DFT results

DFT-r2SCAN run on VCl3 in R-3, 2D slab, 2-layer finished: ionization energy = 6.54 eV
WC run on Zn2HgMgO4 in P3m1, (11-20) surface plane, 8.4 Å thick layer (remark: doubtful: it includes the strain energy of another functional's geometry) finished: surface energy = 0.99 J/m2
PET-OMAD-S (machine-learned potential) run on ordered W0.75Mo0.25Si2 in Cmmm finished: formation energy = -0.48 eV/atom
DFT-PBEsol run on Sc2YN3 in C2/m, Cd_Sc (site 1 of 3), 1 in every 8 substituted (remark: doubtful: it includes the strain energy of another functional's geometry) finished: substitution energy = 6.06 eV
HSE03 run on BN in Fmm2, 2D slab, 1L finished: electron affinity = 1.07 eV; vs measured: BN (cubic, F-43m): electron affinity -0.3 eV
DFT-PBE run on GeSe, 2D slab, with -1% equibiaxial strain applied in the sheet plane finished: calculated widest gap near the Fermi level = 2.293 eV, calculated gap between filled and empty levels = 2.293 eV
DFT-PBEsol run on CuAuSn, (001) film, about 13 Å thick, with Pb for the outermost Sn finished: density of states within about 0.2 eV of the Fermi level = 0.422 states/eV per atom
DFT-HSE06 run on ordered Ga0.2Al0.8As in I-4, (100) surface plane, 9.0 Å thick layer finished: calculated band gap = 1.07 eV
DFT-PBEsol run on ZnTe, (10-10) film, about 7 Å thick, with S for the outermost Te finished: electron affinity = 4.09 eV
DFT-r2SCAN run on alpha-quartz SiO2 in P3121, (0001) surface plane, 9.1 Å thick layer finished: electron affinity = 4.39 eV; vs measured: SiO2 (phase not stated): electron affinity 0.9 eV
DFT-r2SCAN run on Ga4Al3Sb7 in Cm, As substituting for Sb (site 1 of 7), 1 in 21 finished: substitution energy = -0.56 eV
PET-OMat-S (machine-learned potential) run on Ni3CoGeSi3 in Pm finished: elastic Debye temperature = 459.6 K